First-principles data

Compound	Symmetry	Method	E(VB) − E(VB−1) [eV]
RbZnCl3	Cmc21	r2SCAN+rVV10	0.00